compound; space group; theory; result
Na₂LiBi; P6₃/mmc; the RPA on formation and cohesion (on PBEsol's orbitals); "atomisation energy per atom within the random phase approximation (RPA) 2.04 eV atom⁻¹; RPA formation energy -0.54 eV atom⁻¹"
Li₇N₂F; R-3m; HSE; calculated minimum vertical gap between the valence and conduction bands 3.28 eV